First-principles data

HSE06 on r²SCAN+rVV10 geometries predicts that a free-standing (001) film of 6 cation layers cut from polar orthorhombic (Pca21) Hf0.5Zr0.5O2 (polar axis c, Hf and Zr in alternate planes, with 2 H2O taken up on each face per 26 Å² cell, faces named by its polarization as cut) (remark: not checked against measurements; the film left that phase as it relaxed, and what it became depends on the search; sensitive to the arrangement of H) has a vacuum level offset ΔE_vac (positive polar face minus negative polar face) of -0.44 eV.